Computed values

Ba2Cu2AsSbF2 (P4mm), +2.4% biaxial strain in the (001) plane by PBEsol (remark: doubtful) → energy relative to the unstrained cell 5.688 meV/atom
C40 chromium disilicide (P6_222, #180), +1.5% biaxial strain in the (0001) plane by PET-MAD-S 1.6 (machine-learned potential) → energy relative to the unstrained cell 6.110 meV/atom, mean in-plane stress, positive in tension 5.501 GPa
Ni3Ti-type TiPt3, -1% biaxial strain in the (0001) plane by r²SCAN → energy relative to the unstrained cell 4.923 meV/atom, mean in-plane stress, positive in tension -4.949 GPa
In2Al2P3Sb (R3m, #160), -2% biaxial strain in the (11-20) plane by MACE-MPA-0 (machine-learned potential) → energy relative to the unstrained cell 7.597 meV/atom, mean in-plane stress, positive in tension -2.425 GPa
Cd3STe2 (Imm2, #44), -1% biaxial strain in the (001) plane by r²SCAN → energy relative to the unstrained cell 0.988 meV/atom, mean in-plane stress, positive in tension -0.432 GPa
M-type lutetium tantalate (C2/c, #15), +1% biaxial strain in the (100) plane by PET-OMat-S (machine-learned potential) → energy relative to the unstrained cell 2.387 meV/atom, mean in-plane stress, positive in tension 3.075 GPa
AuSbO2 (R-3m), -3% biaxial strain in the (0001) plane, other dimensions held by PBEsol → energy relative to the unstrained cell 22.02 meV/atom, mean in-plane stress, positive in tension -7.023 GPa
C4H7I2NS2 (Cc), +2.4% uniaxial strain along [010] by PET-MAD-S 1.6 (machine-learned potential) → energy relative to the unstrained cell 0.199 meV/atom, uniaxial stress, positive in tension 0.150 GPa
Sn2Ge5Te7 (R-3m, #166), +2% uniaxial strain along [0001] by PBEsol → energy relative to the unstrained cell 1.877 meV/atom, uniaxial stress, positive in tension 1.098 GPa
Cu2HfSSe2 (C2/m, #12), +1.2% uniaxial strain along [010] by MACE-MPA-0 (machine-learned potential) → energy relative to the unstrained cell 0.756 meV/atom, uniaxial stress, positive in tension 0.975 GPa
Cd2Hg2STe3 (P3m1, #156), -1% biaxial strain in the (0001) plane by Stillinger-Weber (force field) → energy relative to the unstrained cell 1.701 meV/atom, mean in-plane stress, positive in tension -0.873 GPa
NaBiTi2O6 (R3), +1.2% biaxial strain in the (0001) plane by PET-OMAD-S (machine-learned potential) → energy relative to the unstrained cell 3.218 meV/atom, mean in-plane stress, positive in tension 3.611 GPa
plutonium iridium silicide (PuIr2Si2) (P4/nmm, #129), +1.5% uniaxial strain along [110] by MACE-MPA-0 (machine-learned potential) (remark: not the ground state) → energy relative to the unstrained cell 1.206 meV/atom, uniaxial stress, positive in tension 1.474 GPa
intermetallic Ti5Mg2 (C2/m, #12), +2.25% uniaxial strain along [010] by EAM (force field) → energy relative to the unstrained cell 1.250 meV/atom, uniaxial stress, positive in tension 0.985 GPa
Hg4Zn3Se2Te5 (R3m, #160), +4.5% shear strain between [1-100] and [0001] by Stillinger-Weber (force field) → energy relative to the unstrained cell 3.145 meV/atom, shear stress 0.760 GPa
lithium disulfide (LiS) (P6_3/mmc, #194), +1.5% biaxial strain in the (0001) plane by PET-OMat-S (machine-learned potential) → energy relative to the unstrained cell 2.012 meV/atom, mean in-plane stress, positive in tension 1.231 GPa
magnesium cobalt gallium carbide (MgCo6GaC2) (Fm-3m, #225), +3% uniaxial strain along [111], other dimensions held by PET-OMat-S (machine-learned potential) → energy relative to the unstrained cell 8.862 meV/atom, uniaxial stress, positive in tension 8.679 GPa
plutonium diselenide (PuSe2) (P4/nmm, #129), +1.5% biaxial strain in the (001) plane by MACE-MPA-0 (machine-learned potential) → energy relative to the unstrained cell 4.651 meV/atom, mean in-plane stress, positive in tension 2.081 GPa
intermetallic FeRh2Al3 (P4/mmm, #123), +1.8% shear strain between [100] and [001] by PET-OMat-S (machine-learned potential) → energy relative to the unstrained cell 1.507 meV/atom, shear stress 2.079 GPa
intermetallic MoAu4 (C2/m, #12), +2% biaxial strain in the (010) plane, other dimensions held by PET-OMat-S (machine-learned potential) → energy relative to the unstrained cell 12.15 meV/atom, mean in-plane stress, positive in tension 5.268 GPa
Hg2TeS (P1, #1), +1.2% uniaxial strain along [100] by PBEsol → energy relative to the unstrained cell 0.249 meV/atom, uniaxial stress, positive in tension 0.263 GPa
intermetallic Mg7Sn (Fm-3m, #225), +2% biaxial strain in the (001) plane by PET-MAD-S 1.6 (machine-learned potential) → energy relative to the unstrained cell 2.814 meV/atom, mean in-plane stress, positive in tension 0.915 GPa
Hf2Ti2In (Pmmm), +1% biaxial strain in the (001) plane by PET-OMAD-S (machine-learned potential) → energy relative to the unstrained cell 1.758 meV/atom, mean in-plane stress, positive in tension 1.450 GPa
intermetallic Zr3Au2In (P4/mmm, #123), -1% uniaxial strain along [001] by r²SCAN (remark: doubtful) → energy relative to the unstrained cell 0.384 meV/atom